Simulation summary

intermetallic La$_2$YIr (space group Pnma) / r²SCAN / principal plasma energy ratio ħω_p,mid/ħω_p,max: 0.98 / flat-surface solar absorptance: 40 % / daylight transmittance at a film thickness of 10 nm: 30 % / −ε′/ε″ (633 nm): 0.29 / reflectivity R(λ = 633 nm): 57 % / polarization contrast in reflectance at 633 nm: 3 points
Ba$_2$Si$_5$N$_8$ (space group Pmn2$_1$) / r²SCAN / formation enthalpy: -1.37 eV atom⁻¹
intermetallic HoPtSn (space group P$\bar{6}$2m) / r²SCAN / ħω_p (r²SCAN): 3.00 eV / electrical resistivity of a square nanowire 8 nm wide at room temperature (r2SCAN): 29.3 μΩ·cm / ρ$_{ph}$(77 K) from Ziman's formula with r2SCAN: 6.41 μΩ·cm / Drude relaxation time at room temperature (r2SCAN): 17.7 fs / temperature coefficient of the phonon-limited resistivity at room temperature: 0.344 % per K / r2SCAN electrical resistivity anisotropy ratio (max/min): 2.37
Hf$_2$SiSe$_2$ (space group R$\bar{3}$m) / r2SCAN+rVV10 / volume: 22.4 Å^3/atom
BaCaHf$_2$O$_6$ (barium calcium hafnium oxide) (space group I4mm) / BSE on r2SCAN / O K-edge linear dichroism: 1.27 Mb / redshift of the first oxygen K-edge peak from the conduction band onset by the Bethe-Salpeter equation: 0.1 eV
KTbTe$_4$ (potassium terbium telluride) (space group P4/nbm) / HSE / formation enthalpy: -1.09 eV atom⁻¹
Na$_3$Pt$_7$B$_2$ (sodium platinum boride) (space group R$\bar{3}$m), (10$\bar{1}$4) surface plane / r²SCAN / workfunction: 4.03 eV
intermetallic SrLaGa$_3$ (space group Cmcm), spin-orbit: if heavy / r2SCAN with the coupling to phonons / r2SCAN electronic specific heat coefficient γ, including any spin-orbit correction: 14.04 mJ/(mol K²)
Pt$_5$InP (platinum indium phosphide) (space group P4/mmm) / r2SCAN, for the best-conducting or the mean polarisation (remark: above a zero of ε1 at 0.52 eV that is too damped to count) / energy ħω_pl of the lowest plasma resonance (highest-conductivity or mean polarisation): 17.41 eV
intermetallic Y$_2$Rh$_3$In$_5$ (space group Cmc2$_1$) / r2SCAN+rVV10 / theoretical density: 8.51 g/cc / E$_{hull}$ (compound itself excluded from the hull): 34 meV per atom / atomization energy per atom: 4.60 eV atom⁻¹ / DOS(E$_F$): 0.51 per eV per atom
intermetallic La$_2$PdCu$_3$ (space group Imm2) / r²SCAN / modulus of rigidity: 14 GPa / E-modulus: 40 GPa
nickeline (NiAs) (space group P63/mmc) / r2SCAN with the coupling to phonons / r2SCAN electronic specific heat coefficient γ, including any spin-orbit correction: 3.11 mJ/(mol K²)